Computed values

Formula  Symmetry  Case  Theory  Remark  Result
NiAl(110) (clean surface)  -  tetrakis(dimethylamido)hafnium adsorbed, 0.92 nm² cell  RPBE//r2SCAN+rVV10  not checked against measurements; crowded by its periodic images  molecular ΔE_ads (negative for binding) 0.51 eV
Si at the fcc Cu Σ13 (320)[001] symmetric tilt boundary  -  most stable interstitial site, one solute atom per 0.69 nm²  r2SCAN  this method missed its lab check  E_seg relative to a substitutional site in bulk Cu (negative if bound) -0.01 eV
W on S's site in free-standing monolayer 2H-MoS2  -  -  HSE06  such sites, shapes and spins missed their lab check  total spin magnetisation (q = +2) 0.0 Bohr magnetons; nearest-neighbor distance of the W atom (to S) in the +2 charge state 2.45 angstrom; Bader charge on W (q = +2) 0.73 e; total spin magnetisation (q = +1) 1 Bohr magnetons; nearest-neighbor distance of the W atom (to Mo) in the +1 charge state 2.52 angstrom; Bader charge on W (q = +1) 0.70 e
ZrO₂:Y (Pca2₁, 12.5% cation-site substitution, 3.12% of O sites vacant for charge balance)  -  (111) film at +2% biaxial strain, one quasi-random Zr28Y4O62 cell, single domain, axis 1 the long one and 3 along the polarization as counted from fluorite  PBEsol  not checked against measurements; the polar phase is strongly distorted; a more distorted form of the stress-free polar phase is lower  elastic stiffness coefficient c11 (Voigt notation) 269 GPa; elastic stiffness coefficient c22 (Voigt notation) 332 GPa; elastic stiffness coefficient c33 (Voigt notation) 346 GPa; elastic stiffness coefficient c23 (Voigt notation) 112 GPa; elastic stiffness coefficient c13 (Voigt notation) 84 GPa; elastic stiffness coefficient c12 (Voigt notation) 103 GPa
a 3-atom Cu cluster on TiN(111), with a full layer of F in the places of the next N  -  lowest heaped or upright form  r2SCAN+rVV10  an idealized termination  shortest intracluster Cu–Cu distance 2.26 angstrom; minimum distance to surface F atoms 2.00 angstrom; Bader charge transfer from the cluster to the support (positive when the cluster loses electrons) 0.79 e; net spin magnetization of the cluster by Hirshfeld partitioning 0.0 Bohr magnetons; E_adh, frozen free-cluster reference (positive = bound) 1.06 eV
otherwise clean GaAs(001) with the β2(2×4) reconstruction  -  reaction CH3* + H* → CH4(g) (recombinative desorption) at a threefold atom at the trench's edge and the dimer atom that it bears (Ga-CH3 and As-H), 2.55 nm² cell  transition-state theory on rev-vdW-DF2//r2SCAN+rVV10  r2SCAN+rVV10 missed its lab check on barriers; a higher saddle may lie on the way; the surface rearranged as it relaxed  log10 k (k in s⁻¹) at 400 °C 1.5; log10 k (k in s⁻¹) at 550 °C 3.7; log10 k (k in s⁻¹) at 700 °C 5.2
cyclic CH₂CH₂CH₂CHCHCH adsorbed on Si-terminated Mo₃Si(110)  -  -  r2SCAN+rVV10//rev-vdW-DF2  the same calculation in rev-vdW-DF2 missed its lab check  formation energy w.r.t. CH₄(g) + H₂(g) 5.26 eV
isolated system of one neutral chlorine atom and one neutral tungsten atom  -  lowest electronic state found, relative to the separate atoms  scalar-relativistic r2SCAN  not checked against measurements; lacks spin-orbit coupling, which matters here  pair interaction energy at an interatomic distance of 1 Å 131.5 eV; pair interaction energy at an interatomic distance of 1.1 Å 84.25 eV; pair interaction energy at an interatomic distance of 1.2 Å 53.41 eV; pair interaction energy at an interatomic distance of 1.3 Å 33.46 eV; pair interaction energy at an interatomic distance of 1.4 Å 20.47 eV; pair interaction energy at an interatomic distance of 1.5 Å 11.66 eV
zinc blende gallium phosphide  -  silicon on the phosphorus site (Si_P), charge -1, no free-carrier scattering, 1e20 defects/cm³  r2SCAN + T-matrix and Boltzmann transport  this method missed its lab check on dopants that give free carriers; the defect's scattering is probably a little low  200 K lattice thermal conductivity 143 W/(m K); 400 K lattice thermal conductivity 64.6 W/(m K); 600 K lattice thermal conductivity 39.8 W/(m K)
CH₃ on Co/Si-terminated CoSi₂(110)  -  -  optB88-vdW//rev-vdW-DF2  the same calculation in rev-vdW-DF2 missed its lab check  energy of adsorption (negative = exothermic) -2.28 eV; formation energy w.r.t. CH₄(g) + H₂(g) 0.13 eV
La1 Sn1 Zn1  P6₃/mmc, No. 194  r2SCAN structure  r2SCAN + Boltzmann transport with a constant mean free path  not checked against measurements  [ρ(B) − ρ(0)]/ρ(0) (orbital, B ⊥ J, mean of three axes, Bλ = 100 T nm) 1.4 %; [ρ(B) − ρ(0)]/ρ(0) (orbital, B ⊥ J, mean of three axes, Bλ = 1000 T nm) 73 %; ordinary (orbital) longitudinal magnetoresistance averaged over three axes at a field–mean-free-path product of 100 T nm 0.18 %; ordinary (orbital) longitudinal magnetoresistance averaged over three axes at a field–mean-free-path product of 1000 T nm 6.7 %
wurtzite gallium nitride  P6₃mc, No. 186  rhodium at an interstitial site (Rhᵢ), in its lowest form at each charge  r2SCAN  not checked against measurements  lowest principal value of the force dipole tensor at defect charge q = -1, Fermi level at the top of the valence band (positive when it dilates the crystal) 22.5 eV; elastic dipole tensor, middle principal component, q = -1, EF at VBM, positive if the defect expands the lattice 25.5 eV; largest principal value of the elastic dipole tensor in charge state -1 with the Fermi level at the VBM (positive for lattice expansion) 33.2 eV
free-standing HfO₂ slab (parent phase: polar orthorhombic Pca21, orientation: (010), cation layers: 6)  -  polar axis c, with 1 × (O replaced by NH) on each face per 26 Å² cell  r2SCAN+rVV10  the same calculation in HSE06 missed its lab check; sensitive to the arrangement of H; the k-mesh can miss a band edge  depth of the bulk valence band maximum below the average of the two surface vacuum levels 7.01 eV
a-InGaZnO (In:Ga:Zn = 10:1:1)  -  O atom (bonded to 3 In and 1 Ga; 2.86 Å from the defect) at an O vacancy holding one H (charge +1; as H on metal; the missing O was bonded to 4 In; nearest metals In at 2.0 Å, In at 2.3 Å, In at 2.6 Å, In at 2.7 Å and Ga at 3.4 Å)  r2SCAN  not checked against measurements; a learned potential made the glass; without the cell's charged background, about 0.2 eV higher per unit of positive charge; with the core hole its sign may differ  O 1s BE shift (initial state only) vs. mean O BE of the defect-free film 0.07 eV; defect-induced initial-state shift in the O 1s binding energy of the same atom 0.26 eV
low-density amorphous InGaZnO₄ (5.53 g/cm³)  -  Zn atom (bonded to 5 O at 1.92 to 2.41 Å), defect-free, quenched sample 2  r2SCAN with semicore states  such values missed their lab check; a learned potential made the glass  nuclear quadrupole coupling constant C_Q of ⁶⁷Zn -18.5 MHz
the gas-phase dissociative electron attachment e⁻ + Mg(NH2)(OiPr) → Mg(NH2) + OiPr⁻  -  -  r2SCAN-D4//ωB97X-D3(BJ)  not checked against measurements  thermodynamic threshold energy at 0 K 2.22 eV